With r²SCAN+rVV10, we obtain for a gain peak (mostly the umbrella of CH3 bonded to C) in the infrared difference spectrum (after less before, reacting groups only, field normal to the surface, 20 cm-1 line width) of the step O-H* + SiMe3(NEt2) → O-SiMe2(NEt2)* + CH4 on hydroxylated (101) face of α-cristobalite SiO2 with 4.9 OH nm⁻² present as single silanols (computational cell 1.6 nm² in area) (remark: such values missed their lab check in r2SCAN+rVV10; the product may have lower forms) a wave number (harmonic) of 1396 cm^-1. Calculations on the band of the scissor of CH2 bonded to two C (mixed with the antisymmetric deformation of CH3 bonded to C; one mode per cell) at the reacting site after the step O-H* + Si(nPr)Cl3 → O-Si(nPr)Cl2* + HCl on hydroxylated m-HfO2(-111) with 2.3 terminal and 2.3 bridging OH groups per nm² (computational cell 1.3 nm² in area) with r²SCAN+rVV10 (remark: the product may have lower forms) yield a fraction of the band's vibrational character from the assigned motion of 64 %.